Simulation summary

We ran r2SCAN on CaGe2S3 in P-3m1 and found that its E_form is -0.88 eV/atom.
We ran HSE06 on Sr2Ni4Mg3Zn3 in P2/m (remark: doubtful: it includes the strain energy of another functional's geometry) and found that its E_form is -0.13 eV/atom.
We ran PBEsol on Mg5FeS6 in C2/m and found that its E_form is -1.24 eV/atom.
When NaInTiF6 in P312 is calculated with PBEsol, the E_form is -2.90 eV/atom.
We ran HSE06 on manganese carbodiimide (MnCN2) in P63/mmc (remark: not the ground state) and found that its E_form is -0.28 eV/atom.
We ran PET-OMat-S (machine-learned potential) on HfV2In in P4/mmm (remark: not the ground state) and found that its E_form is 0.14 eV/atom.
When Ag8In3Bi in R3m is calculated with PET-MAD-S 1.6 (machine-learned potential), the E_form is 0.05 eV/atom.
We ran MS0 on ZrNbF6 in Fm-3m (remark: doubtful: a missing or small moment may come from starting with too little spin, or none) and found that its E_form is -2.97 eV/atom.
We ran vdW-DF3-opt1 on TiNb3C2P2 in P3m1 and found that its E_form is -0.97 eV/atom.
When Sc2InS in R-3m is calculated with MACE-MPA-0 (machine-learned potential), the E_form is -1.17 eV/atom.
When rubidium tetrathioarsenate (Rb3AsS4) in I-43m is calculated with PBEsol, the E_form is -0.86 eV/atom.
When Pt3AuCd4 in P4/mmm is calculated with BEEF-vdW, the E_form is -0.28 eV/atom.